- ZnO in P63mc, wurtzite structure, in biaxial tension in (11-20), equal strains in the plane, free along its normal: r2SCAN Zn-O bond length (most elongated bond) under a biaxial strain of 10% 2.111 Å, Zn-O bond length (most elongated bond) under a biaxial strain of 12% 2.167 Å, Zn-O bond length (most elongated bond) under a biaxial strain of 13% 2.212 Å, Zn-O bond length (most elongated bond) under a biaxial strain of 13.5% 2.243 Å, Zn-O bond length (most elongated bond) under a biaxial strain of 14% 2.313 Å, Zn-O bond length (most elongated bond) under a biaxial strain of 14.2% 2.399 Å